Simulation summary

According to r2SCAN+rVV10, CrFe2AlC in P4/mmm, #123 has a density of states within about 0.4 eV of the Fermi energy of 0.702 states/eV per atom, a spin polarization P close to the Fermi level of -39.72 % and a largest local magnetic moment (spin contribution) of 2.031 μ_B.
According to r2SCAN meta-GGA, barium on the strontium site (BaSr) in SrScAs in I4/mmm, #139 (1 of 10 replaced) has a lattice constant a of 4.433 Å, a unit-cell parameter c of 16.16 Å, an average of the 13 shortest interatomic distances from the doping site of 3.618 Å and a lattice volume change on a per-atom basis of 0.968 %.
At the SevenNet-0 (machine-learned potential) level, Pt4Ni5(100) in I4/mmm, #139 (film 7.8 angstroms in thickness) shows an E_surf of 2.04 J/m^2.
At the HSE06 hybrid DFT level, gallium on the zinc site (GaZn) (site 5 of 5) in CdZn5Se4Te2 in Cm, #8 (1 of 15 replaced) (remark: doubtful: it includes the strain energy of another functional's geometry) shows an energy of substitution of 1.59 eV.
According to r2SCAN meta-GGA, the (11-20) surface of Sc4C2SbTe in P-6m2 (3.4 Å film) has a mean nearest-neighbor separation of 2.310 Å, a film thickness (nucleus to nucleus) of 3.167 Å and a minimum nearest-neighbour distance of 2.083 Å.
According to r2SCAN meta-GGA, a neutral O vacancy (4-fold site) in LaYbO3 in Pnma (40-atom cell, from the pure elements) (remark: doubtful: it includes the strain energy of another functional's geometry) has an energy of formation of 8.75 eV.
At the OFR2 level, Y2Ge3N4O3 in P-421m, #113 shows a calculated energy gap of 2.58 eV.
According to r2SCAN+D3(BJ)-ATM, Bi substituting for Te in Ba2SeTe in R-3m (1 in 7) has a total spin moment m_s of the cell of 1 μ_B and a largest local magnetic moment (spin contribution) of 0.562 μ_B.
According to DFT (PBEsol), the (100) surface of Rb2AsOF5 in I4mm (8.9 Å film) has an ionization potential (IP) of 6.31 eV.
At the DFT (PBEsol) level, a neutral Se-on-Ta antisite in TaSe4 in C2/c (30-atom cell) shows a density of states within about 0.4 eV of the Fermi energy of 0.281 states/eV per atom.
According to DFT (PBEsol), copper on the silver site (CuAg) in ScPd2Ag in P4/mmm, #123 (1 of 8 replaced) has a density of states within about 0.4 eV of the Fermi energy of 0.475 states/eV per atom.
According to DFT (PBEsol), a 2D sheet of ZrVTe4 has a density of states within about 0.4 eV of the Fermi energy of 0.649 states/eV per atom, a spin polarization P close to the Fermi level of 40.21 % and a largest local magnetic moment (spin contribution) of 1.394 μ_B.
According to r2SCAN meta-GGA, manganese on the cobalt site (MnCo) in Mo3Co in Pm-3n, #223 (1 of 8 replaced) has a density of states within about 0.4 eV of the Fermi energy of 0.835 states/eV per atom, a spin polarization P close to the Fermi level of -11.24 %, a total spin moment m_s of the cell of 18.07 μ_B and a largest local magnetic moment (spin contribution) of 3.069 μ_B.
According to optB88-vdW, a (110)-oriented slab of Rh5Ni (t_film ≈ 8 Å, surface ∥ parent {100}_cubic) has a work function of 5.10 eV.
According to N12, MnRh2Ga(110) in Fm-3m, #225 (film 10.6 angstroms in thickness) has a work function of 4.30 eV.
At the optB86b-vdW level, Sn4Ge4AsO15 in Imm2, #44 shows a largest local magnetic moment (spin contribution) of 0.394 μ_B.